Compound	System	Theory	Remark	Result
gas-phase dissociation AsMe2(SiMe3)⁺ → AsMe2 + SiMe3⁺	-	ωB97M-V//ωB97X-D3(BJ)	not checked against measurements	dissociation energy at 0 K 1.62 eV
TS2 (WO₂(OH)-OWO₂OH + HF, W–O cleavage, WO₃ cluster model, aq.)	no further explicit waters, etchant at 1 mol/L, a path on which the metal first binds the new group; at this point: W-O breaks	ωB97M-V/SMD//B3LYP-D4	-	W-O Wiberg bond order (bond to the leaving group) 0.06; intrinsic atomic orbital charge on the central W 2.18 e; intrinsic atomic orbital charge on the leaving O -0.72 e
Si vacancy near the SiO₂ interface with fully relaxed (001)-oriented Si₀.₂₅Ge₀.₇₅	8.0 Å into Si₀.₂₅Ge₀.₇₅ from interface no. 1, site having 3 Ge and 1 Si atoms as bonding partners	r²SCAN	one site in one model; shallow levels aren't counted; includes a wider rearrangement of the stack	stable charge with the Fermi level at the VBM of Si0.25Ge0.75 -1 e; stable charge with the Fermi level at the CBM of Si0.25Ge0.75 -2 e
amorphous HfO₂ with a surface OH density of 6.7 nm⁻²	band of the O-H stretch of weakly hydrogen-bonded OH bonded to two Hf (the higher in wavenumber of 2 such; 2 modes per cell) at the reacting site after the step O-H* + HfCl4 → O-HfCl3* + HCl, 1.2 nm² supercell	rev-vdW-DF2	not checked against measurements; one small patch, and a learned potential made the glass; the product may have lower forms	infrared intensity (per cell, field normal to the surface) 50 km/mol